[LC-ωPBE-D3(BJ)/SMD//B3LYP-D4] bond-cleaving attack of HF, accompanied by H3PO4, on the Si–N bond of the Si3N4 cluster model Si(NH2)3-NHSiH3 in water, 3 further explicit waters, etchant at 1 mol/L, its parts already together, associative path (remark: this method missed its lab check; in ωB97M-V/SMD it lies below a neighboring minimum, so is no barrier from that side): G(TS2) − G(separated reactants) for H transfer at 25 °C = -81.9 kJ/mol, ΔG(TS4) vs. separated reactants (H transfer, 25 °C) = -110.1 kJ/mol
[r2SCAN-D4/SMD//B3LYP-D4] water-induced Si–F bond rupture facilitated by H3PO4 in Si(OSiH3)3–F (a cluster mimicking fluorinated SiO2) under aqueous conditions, 3 further explicit waters, etchant at 1 mol/L, associative path (remark: this method missed its lab check; in ωB97M-V/SMD it lies below a neighboring minimum, so is no barrier from that side): G(TS2) − G(separated reactants) for H transfer at 25 °C = 44.0 kJ/mol
[ωB97M-V/SMD//B3LYP-D4] aqueous cleavage of the Si-O bond of SiF2-O in the ring SiF2O(SiH2O) (a cluster model of strained SiO2) by acid hydrolysis with H3O⁺, 3 further explicit waters, etchant at 1 mol/L, associative path (remark: this method missed its lab check; in ωB97M-V/SMD it lies below a neighboring minimum, so is no barrier from that side; probably too high, as the hydronium must stay beside the bond): ΔG‡ of TS2 (Si–O scission with 2 H transfers, 25 °C) measured from the separated reactants = -1.6 kJ/mol
[ωB97M-V/C-PCM//B3LYP-D4] cleavage of the B–O bond in the borosilicate glass model cluster B(OH)2-OSi(OH)3 by aqueous H3PO4, 2 further explicit waters, etchant at 1 mol/L, associative path (remark: this method missed its lab check; in ωB97M-V/SMD it lies below a neighboring minimum, so is no barrier from that side): G(TS2) − G(separated reactants) for H transfer at 25 °C = 44.0 kJ/mol
[PBE0-D3(BJ)/SMD//B3LYP-D4] aqueous reaction in which H3PO4 breaks the Sn-O bond of the Sn(OH)3-OSn(OH)2CH3 cluster (a model for a tin-oxo metal oxide resist), 3 further explicit waters, etchant at 1 mol/L, a path on which the metal first binds the new group (remark: this method missed its lab check; no saddle was found, so a constrained structure stands in for it; in ωB97M-V/SMD it lies below a neighboring minimum, so is no barrier from that side; includes the metal's uptake of water; the metal may hold too few waters; forms with a further bridge, which can be much lower, were left out): Gibbs free energy change ΔG on going from the separated reactants to the second TS (Sn–O scission) at 25 °C = -34.5 kJ/mol
[LC-ωPBE-D3(BJ)/SMD//B3LYP-D4] aqueous cleavage of the Si-O bond of Si(OH)2-O in the ring Si(OH)2O(SiH2O)3 (a cluster model of SiO2) by water, 3 further explicit waters, in pure water, associative path (remark: this method missed its lab check; in ωB97M-V/SMD it lies below a neighboring minimum, so is no barrier from that side): relative Gibbs energy of TS2 (2 H transfers, 25 °C, separated reactants = 0) = 78.5 kJ/mol, ΔG(TS3, Si–O cleavage + H transfer) vs. separated reactants at 25 °C = 84.1 kJ/mol
[LC-ωPBE-D3(BJ)/SMD//B3LYP-D4] Ge-Ge bond cleavage by HF in the germanium cluster model Ge(GeH3)2(OH)-GeH3 in water, 3 further explicit waters, etchant at 1 mol/L, direct path with no adduct (remark: this method missed its lab check; in ωB97M-V/SMD it lies below a neighboring minimum, so is no barrier from that side): G(TS2) − G(separated reactants) for H transfer at 25 °C = 139.3 kJ/mol
[LC-ωPBE-D3(BJ)/SMD//B3LYP-D4] wet-etch reaction in which aqueous OH⁻ breaks the Si-Si bond of silicon modeled as a SiF3-SiH3 cluster, 3 further explicit waters, etchant at 1 mol/L, associative path (remark: this method missed its lab check; in ωB97M-V/SMD it lies below a neighboring minimum, so is no barrier from that side): relative Gibbs energy of TS2 (2 H transfers, 25 °C, separated reactants = 0) = 15.0 kJ/mol